Computed values

Crystal & Space group & Case & Method & Remark & Energy of substitution [eV] \\
\hline
chalcopyrite copper indium disulfide & - & copper-site boron, 1 in every 8 substituted & SOGGA11 & doubtful: it includes the strain energy of another functional's geometry & 2.16 \\
dimagnesium silicate & Cmc2$_{1}$, no. 36 & magnesium-site scandium (4-fold site), 1 in every 12 substituted & DFT (LDA) & doubtful: it includes the strain energy of another functional's geometry & 0.76 \\
Pd$_{9}$Ni$_{2}$Te & P4/mmm, no. 123 & palladium-site manganese (site 2 of 4), 1 in every 18 substituted & DFT (PBEsol) & - & -0.69 \\
Ga$_{4}$Al$_{3}$Sb$_{7}$ & R3, no. 146 & gallium-site germanium (site 2 of 2), 1 in every 8 substituted & DFT (r2SCAN) & - & 1.40 \\
weissbergite (thallium antimony disulfide) & P-1, no. 2 & sulfur-site arsenic (site 4 of 4), 1 in every 16 substituted & DFT (PBEsol) & - & 1.58 \\
ScTaFe$_{4}$ & F-43m, no. 216 & tantalum-site hafnium, 1 in every 4 substituted & DFT (PBEsol) & - & -0.49 \\
Ti$_{2}$AlSn & P4/mmm, no. 123 & titanium-site hafnium, 1 in every 16 substituted & r2SCAN+D3(BJ) & - & 0.19 \\
K$_{2}$SnHfSe$_{4}$ & P2/m, no. 10 & tin-site antimony, 1 in every 4 substituted & hybrid DFT (HSE06) & doubtful: it includes the strain energy of another functional's geometry & 1.19 \\